With r2SCAN, we obtain for ordered Sn0.75Ge0.25O2 (space group Immm) a formation energy of -1.82 eV/atom.